| Formula | Symmetry | System | lab value | Functional | EA [eV] |
|---|---|---|---|---|---|
| Si2CN4(1 0 0) surface | Aea2, #41 | 13.8 Å film | - | DFT-PBEsol | 2.90 |
| skippenite (Bi2Se2Te) | R-3m, #166 | 2D sheet, 2 layers | - | HSE06@PBE | 4.58 |
| Al2Ga3As2Sb3(11-20) surface | R3m, #160 | 6.4 Å film | - | DFT (LDA) | 4.83 |
| rutile TiO2 | P42/mnm | (100) surface, 9.3 Å film | TiO2 (rutile, P42/mnm): electron affinity = 3.9 eV (approximate) | WC | 5.21 |